First-principles data

Task: estimate the HSE06 result for a neutral arsenic vacancy defect (site 2 of 7) in Al₃GaIn₃As₇ (space group Imm2, no. 44) (28-atom cell, from the pure elements) (remark: doubtful: it includes the strain energy of another functional's geometry).
Answer: formation energy 4.09 eV